{"formula": "Ti2AlN", "sg": "P63/mmc", "case": "one excess Cd atom, in an Al site, the original Al pushed off it", "xc": "DFT (r2SCAN)", "μ(Cd) [Bohr magnetons]": 0, "Ω_rel [Å^3]": 17.2, "shortest Cd-Ti interatomic distance [angstrom]": 2.84, "shortest Cd-Al interatomic distance [angstrom]": 2.93}